First-principles data

At the HISS level, MoFePt2 (P4/mmm) shows a density of electronic states g(E) within roughly 0.4 eV on either side of the Fermi level of 0.319 states/eV per atom, a spin polarisation in the vicinity of the Fermi level of -11.45 % and a largest single-site spin moment (m_max) of 3.433 μ_B.

According to DFT-PBEsol, Nb2AlGa (P2/c) (2 + 2 superlattice) has a formation energy per atom of -0.28 eV atom⁻¹.

According to DFT-PBEsol, DyH3 (dysprosium trihydride) (No. 194) has a total magnetic moment per atom of 1.22 Bohr magnetons per atom.

According to DFT-PBEsol, InCrFBrCl (No. 47) (m/n superlattice, m = 3, n = 3) has a formation energy per atom of -1.19 eV atom⁻¹.

At the DFT (LDA) level, an isolated sheet of PbAt2 (untwisted bilayer, At over a subsurface At site of the other layer) shows an E_vac − E_CBM of 4.29 eV.

According to DFT-r2SCAN, SrS3 (strontium trisulfide) (No. 41) has a formation energy per atom of -1.22 eV atom⁻¹.

According to PET-OMat-S (machine-learned potential), L12 CoPt3 has a formation energy per atom of -0.07 eV atom⁻¹.

At the DFT-r2SCAN level, Zn2SeS (P3m1) (4 + 4 superlattice) shows an average volume per atom of 21.1 Å³ per atom.

At the DFT-HSE06 level, Ba2CuZn4Ge3 (P-4m2) shows a computed band gap E_g of 0.00 eV.

According to DFT-r2SCAN, MoWAl10 (P321) (2 + 2 superlattice) has a formation energy per atom of -0.23 eV atom⁻¹.

At the optB88-vdW level, TaRuCoAl (F-43m) (remark: doubtful: it includes the strain energy of another functional's geometry) shows a formation energy per atom of -0.53 eV atom⁻¹.

At the LAK level, ordered Sr0.5Ca0.5RhO (No. 115) (m/n superlattice, m = 1, n = 1) (remark: doubtful: it includes the strain energy of another functional's geometry) shows a formation energy per atom of -1.44 eV atom⁻¹.

According to DFT-PBEsol, ordered CaPb2Te1.5Se1.5 (No. 47) (m/n superlattice, m = 1, n = 1) has an electron effective mass of 0.19 m_0.

According to DFT-HSE06, NbTaCo3Ir (No. 160) has a density of electronic states g(E) within roughly 0.4 eV on either side of the Fermi level of 0.534 states/eV per atom, a spin polarisation in the vicinity of the Fermi level of -10.98 % and a largest single-site spin moment (m_max) of 2.094 μ_B.

At the revTPSS level, CsRbCaMgSb2 (No. 25) (m/n superlattice, m = 1, n = 1) shows an average volume per atom of 39.0 Å³ per atom.

According to WC, TiPtSi (No. 62) (remark: doubtful: it includes the strain energy of another functional's geometry) has a formation energy per atom of -1.07 eV atom⁻¹.

According to DFT-HSE06, TaNbN2 (Pmm2) (1 + 1 superlattice) (remark: doubtful: it includes the strain energy of another functional's geometry) has a formation energy per atom of -1.34 eV atom⁻¹.

At the DFT-HSE06 level, Sc3Cu2 (No. 164) shows a density of electronic states g(E) within roughly 0.4 eV on either side of the Fermi level of 0.581 states/eV per atom.

At the PET-OMat-S (machine-learned potential) level, Sc8FeRuCo2 (P21212) (2 + 2 superlattice) shows an average volume per atom of 19.0 Å³ per atom.

According to DFT-r2SCAN, Mn2CoSn (No. 216) has a computed band gap E_g of 0.00 eV.

According to DFT-r2SCAN, Pt4CoNi (P4/mmm) (1 + 1 superlattice) has a total magnetic moment per atom of 0.76 Bohr magnetons per atom.

According to r²SCAN+rVV10, YGaSi2 (P4/mmm) (remark: doubtful: it includes the strain energy of another functional's geometry) has a formation energy per atom of -0.30 eV atom⁻¹.

At the DFT-HSE06 level, Mo2IrCo (No. 139) shows a density of electronic states g(E) within roughly 0.4 eV on either side of the Fermi level of 0.413 states/eV per atom.

At the DFT-PBEsol level, Ta3Al (No. 63) shows an average volume per atom of 17.1 Å³ per atom.

At the DFT-HSE06 level, Mg4SSe3 (I-42m) shows a crystal density of 3.008 g cm⁻³, an average distance from each atom to its closest neighbor of 2.504 Å, a unit cell dimension a of 5.871 Å, a c of 11.73 Å and an average distance between Mg and its 4 nearest neighbours of 2.542 Å.

At the DFT-HSE06 level, CdTiGa2 (No. 123) shows a density of electronic states g(E) within roughly 0.4 eV on either side of the Fermi level of 0.280 states/eV per atom, a shear modulus (VRH average) of 53.40 GPa, a VRH Young's modulus of 136.3 GPa, a C11 of 177.4 GPa, a C12 of 64.29 GPa and a C13 of 60.29 GPa.

According to DFT-r2SCAN, NbTaCo3Ag (No. 160) has an average volume per atom of 13.6 Å³ per atom.

According to rVV10, an isolated sheet of NiTe (nickel(II) telluride) (bilayer, 180° twist, Te on top of Ni) (remark: doubtful) has a vacuum work function of 4.73 eV.

According to DFT-r2SCAN, ordered ReSTe0.5Se0.5 (No. 44) (m/n superlattice, m = 1, n = 1) has a density of electronic states g(E) within roughly 0.4 eV on either side of the Fermi level of 0.139 states/eV per atom.

According to DFT-HSE06, Zr2CuAs2 (P63/mmc) has a computed band gap E_g of 0.00 eV.

At the DFT-r2SCAN level, In2Ag3Au3Sb2 (No. 25) (m/n superlattice, m = 1, n = 1) shows a density of electronic states g(E) within roughly 0.4 eV on either side of the Fermi level of 0.352 states/eV per atom.

According to DFT-r2SCAN, MnCo3Ga2 (No. 65) has a total magnetic moment per atom of 0.89 Bohr magnetons per atom.